First-principles data

cubic RuSrO3 was studied in DFT-r2SCAN, where its E_f equals -2.0 eV per atom.
2H-SiC (P63mc) (started as wurtzite) was studied in DFT (LDA) (remark: doubtful: it includes the strain energy of another functional's geometry), where its E_f equals -0.3 eV per atom. Experiment gives SiC (cubic, beta, F-43m) a formation enthalpy of -65.3 kJ/mol (298.15 K).
Within DFT-PBE, InGaSe3 (C2/m) is found to have an E_f of -0.5 eV per atom.
Within SevenNet-0 (machine-learned potential), Mn3Co3Ni2 (P4mm) (remark: doubtful: it relaxed to a cell whose proportions differ from the given one's by over 8%) is found to have an E_f of 0.1 eV per atom.
Within DFT (LDA), TiHfSe4 (P-6m2) (remark: doubtful: it includes the strain energy of another functional's geometry) is found to have an E_f of -1.1 eV per atom.
Within DFT-r2SCAN, ZrMg14Li (Amm2, No. 38) is found to have an E_f of 0.0 eV per atom.
WSi (Cmmm, No. 65) was studied in DFT-r2SCAN, where its E_f equals 0.3 eV per atom.
HCoO2 (Cmcm, No. 63) was studied in revTPSS (remark: doubtful: it includes the strain energy of another functional's geometry), where its E_f equals -0.9 eV per atom.
Pt3Fe3TaSc (P-4m2, No. 115) was studied in DFT-PBE, where its E_f equals -0.5 eV per atom.
Within PBE+D3(BJ), Re2Nb2Se7Te (Pm, No. 6) is found to have an E_f of -0.5 eV per atom.
Al3Ga5P3As5 (P3m1, No. 156) was studied in DFT (LDA), where its E_f equals -0.4 eV per atom.
Within MACE-MPA-0 (machine-learned potential), NbSi4C5 (Imm2) is found to have an E_f of -0.1 eV per atom.
SnTiPb2O6 (I4/m, No. 87) was studied in MACE-MPA-0 (machine-learned potential), where its E_f equals -2.0 eV per atom.
Bi2FeCr (P-3m1, No. 164) was studied in DFT-r2SCAN (remark: doubtful: it includes the strain energy of another functional's geometry), where its E_f equals 0.3 eV per atom.
Within DFT-r2SCAN, MnCuSb (I-4m2, No. 119) is found to have an E_f of -0.1 eV per atom.
Within DFT-PBEsol, cubic double perovskite ReZnBa2O6 is found to have an E_f of -2.2 eV per atom.
Sn2Cu3Rh3 (R-3m, No. 166) was studied in revPBE (remark: doubtful: it includes the strain energy of another functional's geometry), where its E_f equals -0.1 eV per atom.
GaVC2 (P63mc) was studied in DFT-r2SCAN, where its E_f equals 0.3 eV per atom.
Zn2TeS (P-4m2) was studied in DFT-PBE, where its E_f equals -0.6 eV per atom.
Within PBEsol+D3(BJ), MgZnAl4O8 (F-43m) (remark: doubtful: it includes the strain energy of another functional's geometry) is found to have an E_f of -2.9 eV per atom.
Ga2SeTe2 (C2/m, No. 12) was studied in PBE+D3(BJ), where its E_f equals -0.2 eV per atom.
NbZrHf2N4 (Cmmm, No. 65) was studied in DFT-PBEsol, where its E_f equals -1.7 eV per atom.
NbTa3Si4 (Pmm2) was studied in DFT-PBEsol, where its E_f equals -0.4 eV per atom.
Within PW91, Sn2CuAu (P-3m1, No. 164) is found to have an E_f of -0.1 eV per atom.